DFT results

- bare Pt(111) slab, one impact of a neutral 4 eV Xe atom, incident at 45° from the normal, on a line that passes 1.09 Å from Pt at the top and 1.00 Å from Pt at the top, slab at 0 K, at the moment of the greatest force on the projectile: r2SCAN meta-GGA (remark: not checked against measurements; one trajectory, not a mean) potential energy (relative to the slab at rest and the projectile far away) 1.82 eV